DFT results

| crystal | space group | system | theory | remark | strain-induced change in total energy [meV atom⁻¹] |
|---|---|---|---|---|---|
| ordered Sc0.5In0.5N | Cm | -2.25% uniaxial strain along [010], other dimensions held | PBE | doubtful | 7.483 |